Simulation summary

hexagonal ErTi2B6 in P6/mmm by DFT-PBE -> E_f -0.91 eV atom⁻¹
tetragonal CuGaBr4 in I-4 by r²SCAN+rVV10 -> E_f -0.75 eV atom⁻¹
monoclinic Eu2O(OH)Cl in C2/m by DFT-PBE -> E_f -2.29 eV atom⁻¹
Li2SiF6 in R3 by DFT-r2SCAN -> E_f -3.35 eV atom⁻¹; vs lab value: Li2SiF6 (P321): formation enthalpy = -688.9 kcal/mol (298 K)
tetragonal CoB (cobalt monoboride) in I41/amd by DFT-PBE -> E_f -0.36 eV atom⁻¹
tetragonal Rb2SbCl6 in P4/mmm by HSEsol -> E_f -1.45 eV atom⁻¹
PbZn2O4 in Fd-3m by DFT-r2SCAN -> E_f -1.30 eV atom⁻¹
Ni3Ir5Al3Si5 in P1 by DFT-r2SCAN -> E_f -0.70 eV atom⁻¹
cubic TaOsGe in F-43m by DFT-PBE -> E_f -0.09 eV atom⁻¹
CsFeOSe in Ima2 by DFT-r2SCAN -> E_f -1.39 eV atom⁻¹
triclinic K2P4S11 in P1 by r²SCAN+rVV10 -> E_f -0.52 eV atom⁻¹
monoclinic CsUO3Br in P21/m by DFT-r2SCAN -> E_f -2.85 eV atom⁻¹